First-principles data

Task: estimate the rev-vdW-DF2 result for a neutral P interstitial in Al2NP in P-4m2 (32-atom cell) (remark: doubtful: the average over energy may be far from the value at the Fermi level itself, and can even change the other way).
Answer: density of states N(E) averaged over approximately EF ± 0.4 eV 0.111 states/eV per atom

Task: estimate the PBEsol result for Co8Fe4SiGe3 in Pm-3m.
Answer: magnetization M 1.32 μ_B/atom

Q: What does HSEsol give for Na3AgAu2C6 in C2/m?
A: The compression modulus is 47 GPa.

Q: What does optPBE-vdW give for Ca2LuSbO6 in R-3?
A: The hole effective mass (harmonic mean over directions) is 1.637 m_e.